Computed values

crystal	symmetry	case	functional	remark	result
amorphous InGaZnO4 with 6.9 OH per nm²	-	C atom (bonded to 3 H and C; one of 6 alike) of intact adsorbed SiH2(NHtBu)2, coverage 0.43 per nm²	r2SCAN on r2SCAN+rVV10 geometries	one small patch, and a learned potential made the glass; the surface is metastable, as it has a lower form; a bond of the surface opens	Bader charge of C (ground state) 0.01 e; Bader charge of C (with the core hole, counting its charge) -1.07 e; adsorbate's gain of Bader electrons with the core hole (which overstates the charge transfer) 0.09; range of the initial-state C 1s shifts over the like atoms (highest less lowest) 0.58 eV
reaction Co(tmeda)Cl2(g) + 2/3 BH3(g) → Co(s) + CH3N(CH3)CHCHN(CH3)CH3(g) + 2/3 BCl3(g) + 2 H2(g)	-	tmeda: tetramethylethylenediamine	RPBE//rev-vdW-DF2	this method missed its lab check, putting depositions too far uphill	electronic reaction energy -0.04 eV; reaction free energy with each gas at 1 bar (200 °C) -1.62 eV; reaction free energy with each gas at 1 bar (300 °C) -1.88 eV; reaction free energy with each gas at 1 bar (400 °C) -2.13 eV
Ta substituting for Nb in amorphous Ni60Nb40	-	mean of the per-site values	r2SCAN	not checked against measurements; a learned potential made the glass; only 2 sites gave a value	substitution energy (against bulk Ta and bulk Nb) -0.07 eV
bare diamond(100), with symmetric dimers (2×1)	-	O atom (in C2H3O2; bonded to C, and to C of the surface; one of 2 alike) of reacted acetic acid (split into C2H3O2 (on C) and H (on C)), coverage 0.99 per nm²	r2SCAN ΔSCF on r2SCAN+rVV10 geometries	other products may be lower	core-level O 1s binding energy (from the vacuum level of the adsorbate-free surface, calibrated to one measured line) 537.50 eV
(10-10)-oriented β-phase Si3N4, starting from a bare surface, with 13.6 adsorbed H per square nanometer	-	removal of one surface atom as NH3(g), 1.32 nm² surface cell	RPBE//r2SCAN+rVV10	not checked against measurements; a rebuilt layer, which a real surface needn't reach; an upper bound	removal energy (at the easiest site found, with any ligands taken from the surface) 0.07 eV
rutile GeO2	P42/mnm	interstitial Mn	DD-RSH-CAM	a lower state may be missing; this method missed its lab check on levels	zero phonon line (hole capture at charge +2) 2.87 eV; relaxation energy (hole capture at charge +2) 1.48 eV; mean phonon energy (hole capture at charge +2) 83 meV; lower bound on the Huang Rhys factor (hole capture at charge +2) 17.9; classical barrier to nonradiative capture (hole capture at charge +2) 0.33 eV; emission peak if radiative (hole capture at charge +2) 1.39 eV
a-SiO2 on a-InGaZnO4 (model 2)	-	Si atom (bonded to 4 O at 1.59 to 1.68 Å; 2.3 Å from the defect's centre; 2.5 Å into the amorphous SiO2 from the interface) at interstitial H (charge +1; 2.8 Å into the amorphous SiO2 from the interface) in a stack	HSE06	one small model of the interface	intrinsic-atomic-orbital (IAO) charge of Si (ground state) 1.82 e
a shorted capacitor of polar (Pca21) HfO2 (001) between Si-ended WSi2(001) electrodes	-	8 cation planes thick, tetragonal WSi2 strained to fit the film, abrupt single-domain model, polarization counted from cubic fluorite, polarized from bottom to top, with one O moved from the film's outermost layer into the electrode at the bottom interface, one per 52 Å², neutral cell	PBEsol with a finer k-mesh on r2SCAN+rVV10 geometries	the same calculation in r2SCAN+rVV10 missed its lab check	energy to move that O into the electrode 3.60 eV
a-GaZnO (Ga:Zn = 1:2)	-	O atom (bonded to 1 Ga and 2 Zn at 1.81 to 1.94 Å), melt-quench model no. 3, without defects	r2SCAN	such values missed their lab check; a learned potential made the glass	quadrupole coupling C_Q of ¹⁷O 4.66 MHz; field-gradient asymmetry η 0.42
sapphire (Al2O3)	-	pair made of an yttrium atom occupying an aluminum lattice site and an yttrium atom occupying an aluminum lattice site, charge +1, spin 1/2, about C1 symmetry, nucleus: Y with 8 O at 2.07 to 3.00 Å, part of the defect, 4.12 Å from the atom with the most spin	DD-PBE0 on HSE06 geometries	-	net spin on the atom (in its Voronoi cell) 0.009 electrons
added Na atom in a-HfSiO4	-	q = +1, EF = Eg/2 above the VBM, average of the lowest-energy sites of all cells	r2SCAN	not checked against measurements; a learned potential made the glass; the glass settled further in some cells	solution energy (against bulk Na) -2.72 eV; solution energy (against a free Na atom) -3.80 eV
pristine Pd(111)	-	ordered monolayer of the phosphonic acid C10H6F17O3P (R-PO(OH)2 → RPO3H* + ½ H2, R = 1H,1H,2H,2H-perfluorodecyl), 2.54 molecules/nm², 1 per cell	rev-vdW-DF2	this kind of calculation missed its lab check; r2SCAN+rVV10's magnetism here may be an artefact; such tilts were far too large; without spin, though the layer may be magnetic	tilt of the tails from the surface normal 54 degrees
the reaction SiCl4* → SiCl3* + Cl* on Si-terminated NbSi2(10-12) precovered with 13.7 Si per nm²	-	1.53 nm² cell	rev-vdW-DF2	this method missed its lab check on clean surfaces' barriers; the layer has a lower arrangement that the search missed	activation barrier from the adsorbed reactant 0.36 eV; energy of the transition state relative to the gas-phase reactant -0.10 eV
zinc-blende Si0.5Ge0.5	F-43m, No. 216	cadmium atom occupying a silicon lattice site, an ordered alloy, charge 0, spin 1, about C3v symmetry, nucleus: Ge with 3 Si at 2.36 to 2.38 Å and 1 Cd at 2.60 Å, with the most spin, mean of 3 alike	HSE06	the ground state is unsure; probably depends on the cell's size; the isotropic part lacks core polarization	principal ⁷³Ge hyperfine value (smallest in size) -4.63 MHz; principal ⁷³Ge hyperfine value (middle in size) -5.17 MHz; principal ⁷³Ge hyperfine value (largest in size) -24.7 MHz
β-Ga2O3	-	pair made of a magnesium atom occupying a gallium lattice site and a gallium-site vacancy, on Ga bonded to 4 O at 1.84 Å on average and Ga bonded to 6 O at 2.00 Å on average, magnetization 2 μB per cell at charge -2 and 1 μB per cell at charge -3, not the lowest-energy form at charge -3	HISS	the pair isn't bound at some charges; the host also self-traps holes; its two charges lie on unlike sites; such barriers missed their lab check, and real ones can be far lower	Marcus capture barrier (hole capture at charge -3) 0.63 eV
3C-SiC (F-43m) with Se on 1.56% of the C sites (7.6×10²⁰ cm⁻³)	-	periodic array of neutral dopants, at the undoped r2SCAN lattice, no spin-orbit coupling	TASK on r2SCAN geometries	not checked against measurements	Fermi level above the conduction band edge (undoped host with as many electrons in jellium) 0.691 eV
SiGe (F-43m) at a substitutional V doping level of 7.3×10²⁰ cm⁻³ (Si-site dopant fraction x = 3.12%)	-	ordered alloy supercell, periodic charge-neutral doping, pristine r2SCAN lattice constants, SOC not included	LAK on r2SCAN geometries	the same calculation in HSE06 missed its lab check; the mass is rough, as the band is strongly mixed	optical effective mass of the holes 0.483 m_e; unscreened plasma energy 1.45 eV
a-In-Zn-O (In:Zn = 5:1) containing an H_i defect	-	174-atom supercell, sample 7, EF at the CBM, referenced to ½H2	HSE06	a learned potential made the glass; the activation energy is too high, to judge by measurements	lowest formation energy plus long-range migration barrier (charge +1) -0.35 eV
bare Ni(111)	-	reaction N2H4 → NH2* + NH2* (dissociative adsorption), 0.83 nm² cell	r2SCAN+rVV10	-	N-N distance at the transition state (a bond that the reaction breaks) 2.01 Å; lower bound on the transition state's imaginary frequency 506 cm-1
BN	F-43m	recoiling N atom, bonded to 4 B, 184-atom cell at 0 K, kicked about 3° off [-1-1-1], 3° from pointing at a bonded neighbour, on a line that passes 0.1 Å from the B atom 1.6 Å ahead, one trajectory after a recoil of 97.2 eV	r2SCAN molecular dynamics	-	distance of the struck atom from its site (at 25.89 fs) 0.71 Å; distance of the struck atom from its site (at 38.9 fs) 0.53 Å; distance of the struck atom from its site (at 58.43 fs) 0.33 Å; distance of the struck atom from its site (at 86.86 fs) 0.27 Å; distance of the struck atom from its site (at 129.97 fs) 0.07 Å; distance of the struck atom from its site (at 196.2 fs) 0.12 Å
NiSi	Pnma, No. 62	unsupported (001) film with a thickness of 1.11 nm, made, 16 atomic layers thick, terminated on each side by Si 0.59 Å above the next Ni plane before relaxation, ordered top-side F adsorption at 5.9×10¹⁴ atoms/cm², [010] transport at 300 K	PBEsol on rescaled r2SCAN geometries	not checked against measurements	ballistic conductance per width 8.39 G₀/nm; ballistic conductance per cross-sectional area 0.585 ×10¹⁵ S/m²; ratio to the bulk's ballistic conductance per area 1.01; ratio to the bulk's conductivity (at the same constant relaxation time) 0.822; ratio to the clean film's ballistic conductance (along the same crystal direction) 1.06
W	Im-3m, No. 229	interstitial nitrogen atom at a ⟨100⟩-type edge dislocation, b = ⟨100⟩, line direction ⟨011⟩, slip plane (011), defect spacing of 8.9 Å along the line	RPBE on PBEsol geometries	the same calculation in r2SCAN missed its lab check	binding energy to the dislocation (positive if they attract) 3.15 eV
wurtzite AlN	P63mc	C on Al's site, net spin 0 μB at charge -1 and 1 μB at charge -2, in a metastable form at charge -1	r2SCAN	it has rearranged away from the named sites; one charge is never the lowest (negative U); one vibration describes it poorly; such values missed their lab check	Huang Rhys factor (charge -1, from the geometry of charge -2) 22; effective phonon energy (charge -1, along the -1/-2 configuration coordinate) 64 meV; effective phonon energy (charge -2, along the -1/-2 configuration coordinate) 40 meV; emission width at 0 K (hole capture at charge -2) 0.39 eV
In-Ga-Zn oxide (amorphous, 1:3:2 metal atomic ratio)	-	O atom (bonded to 1 In and 2 Zn; 2.88 Å from the defect) at interstitial H (charge +1; as a hydroxyl; nearest metals Ga at 2.4 Å, Zn at 2.6 Å, Ga at 2.7 Å, Ga at 2.9 Å and Zn at 3.0 Å)	HSE06 on r2SCAN geometries	such values missed their lab check; a learned potential made the glass	quadrupole coupling C_Q of ¹⁷O 4.25 MHz